ordered Cd0.25Zn0.75Se0.5Te0.5 (space group Cm) by PBEsol -> isotropic aggregate V_S 1.959 km/s, elastic-constant Debye temperature T_D 219.1 K